We ran PET-OMAD-S (machine-learned potential) on Ga<sub>3</sub>BP<sub>4</sub> [I-42m] (Fmm2 order) and found that its energy relative to the P-4m2 ordering is -52.10 meV atom⁻¹.

We ran B3LYP on Cd4S2SeTe [C2] (remark: doubtful: it includes the strain energy of another functional's geometry) and found that its energy relative to the P-4m2 ordering is -4.246 meV atom⁻¹.

When CsK<sub>3</sub>S<sub>2</sub> [Ibam] is calculated with r²SCAN, the energy relative to the P-4m2 ordering is -12.51 meV atom⁻¹.

We ran PET-OMAD-S (machine-learned potential) on Ga4NPAs2 [I-42m] and found that its energy relative to the P-4m2 ordering is -5.979 meV atom⁻¹.